First-principles data

| Crystal | Space group | System | Method | Result |
|---|---|---|---|---|
| CsMoBr6 | R-3m | - | r2SCAN | volumetric mass density 4.209 g/cm^3; average distance from each atom to its closest neighbor 2.664 angstrom; lattice parameter a 10.21 angstrom; c 9.279 angstrom; average of the 12 shortest interatomic distances from the Cs site 3.824 angstrom |
| NbCu2CoAl2 | Pmma | on the lattice of NbRu2CoAl2 | r2SCAN+rVV10 | DOS near EF (about ±0.4 eV) 0.493 states/eV per atom; spin polarisation near the Fermi level -2.37 %; highest spin moment of any atom 0.988 μB |
| tetragonal MgY2 | I4/mmm | - | LDA | atomic volume 27 Å³/atom |
| monoclinic Zr2SnSSe5 | Cm | - | r2SCAN | calculated smallest valence-to-conduction band gap at the same k-point 0.577 eV |
| tetragonal Cu12In3Sn | P4/mmm | - | SevenNet-l3i5 (machine-learned potential) | Voigt–Reuss–Hill shear modulus 24.99 GPa; polycrystalline Young's modulus (Hill) 69.78 GPa; C11 139.7 GPa; C12 98.01 GPa; C13 98.39 GPa; C33 139.8 GPa |
| orthorhombic CrAsSe | Pca21 | UUDD spin arrangement | HSE06 | magnetic moment 0.0 μ_B/atom |
| trigonal Mo2VSe2Te4 | P3m1 | +2% (0001) biaxial strain | ωB97X | magnetic moment 0.1 μ_B/atom |
| L12 PtNi3 | Pm-3m | +3.6% shear strain between [110] and [001] | TPSS | R(589 nm) 70.81 %; index of refraction at 589 nm 2.392; k (589 nm) 4.612; index of refraction at 193 nm 1.363; k (193 nm) 1.797 |